DFT results

Crystal  Space group  Case  Theory  Quadrupole coupling eQVzz/h of ⁶⁷Zn [MHz]  Net spin on the atom (in its Voronoi cell) [electrons]
wurtzite ZnO  P63mc  Cu on Zn's site next to N on O's site, charge +2, spin 1, about Cs symmetry, nucleus: Zn with 3 O at 1.95 Å and 1 N at 2.13 Å, 2.13 Å from the atom with the most spin  DD-PBE0 on HSE06 geometries  32.9  0.022